monoclinic Te2O5(001) deposited on cubic Li2Se(110) | r2SCAN+rVV10 | work of separation: 0.917 J/m² | minimum atom–atom distance between film and substrate: 1.81 Å
P4/nmm LaOCl(001) on P4/nmm CaHI(001) | r2SCAN+rVV10 | work of separation: 0.338 J/m² | minimum atom–atom distance between film and substrate: 3.79 Å | interface dipole Δ: 0.259 eV
cubic BaF2(111) deposited on rhombohedral SbI3(0001) | r2SCAN+rVV10 | work of separation: 0.266 J/m² | minimum atom–atom distance between film and substrate: 3.52 Å | interface dipole Δ: -0.0739 eV
Cd3Sr5Sb3F7 (P3, trigonal) | HSE06 with spin-orbit coupling where it matters, averaged at 300 K, over all directions | HSE06 mean hole effective mass mh*: 0.30 m_0
cubic SrTe(100)/tetragonal Sr4As2O(001) interface | r2SCAN+rVV10 with HSE06 band edges | valence band offset ΔEv (positive if lower in Sr4As2O): -0.214 eV | conduction band offset ΔEc (positive if lower in Sr4As2O): 0.235 eV
cubic Au(100) deposited on orthorhombic Sc2S3(001) | r2SCAN+rVV10 | minimum atom–atom distance between film and substrate: 2.51 Å | interface dipole Δ: 0.757 eV
P42/n Nb3Si(100) on Pm-3m Sr3BiN(100) | r2SCAN+rVV10 | minimum atom–atom distance between film and substrate: 1.88 Å | interface dipole Δ: 2.06 eV
trigonal TiSe2(0001) deposited on cubic CaTe(100) | r2SCAN+rVV10 | minimum atom–atom distance between film and substrate: 3.33 Å | interface dipole Δ: 0.838 eV
cubic Ar(110) deposited on monoclinic YTaO4(001) | r2SCAN+rVV10 | work of separation: 0.152 J/m² | minimum atom–atom distance between film and substrate: 3.21 Å | interface dipole Δ: -0.519 eV
Ta4CuNa3O12 (Pm, monoclinic), (10-1) surface plane | DFT (r2SCAN) (remark: may be polar) | surface energy: 0.94 J/m²
cubic PrCd(100) deposited on cubic Ar(100) | r2SCAN+rVV10 (remark: this method failed a lab check: work of separation) | work of separation: 0.0885 J/m²
InZrTe (P4/nmm) | DFT (r2SCAN) | bulk modulus K: 85 GPa
ZnTi3Hf2B8 (R-3m, rhombohedral), partner: Cu(111) | r2SCAN+rVV10 | interfacial adhesion work W_adh with Cu(111) at the r²SCAN+rVV10 level: 4.27 J/m² | r2SCAN+rVV10 wetting ratio with Cu(111): 1.15
P4/nmm BiOCl(001) on P21/m ZrSe3(001) | r2SCAN+rVV10 with HSE06 band edges | valence band offset ΔEv (positive if lower in ZrSe3): -2.40 eV | conduction band offset ΔEc (positive if lower in ZrSe3): 0.0213 eV
zincblende gallium monophosphide (F-43m, cubic), (331) surface plane | DFT (r2SCAN) (remark: may be polar) | surface energy: 1.23 J/m² [experiment: GaP (F-43m): surface energy = 0.94 J/m² ((110) face, fracture energy, fracture experiments)]
ZnRu2Ta (Fm-3m, cubic) | DFT (r2SCAN) | magnetic moment: 0.00 Bohr magnetons per atom